| formula | symmetry | case | theory | average nearest-neighbor distance around Hf (CN = 10) [angstrom] | average nearest-neighbor distance around Zr (CN = 10) [angstrom] |
|---|---|---|---|---|---|
| monoclinic HfZrGe4 | C2/m | 2/2 superlattice | r²SCAN | 2.880 | 2.889 |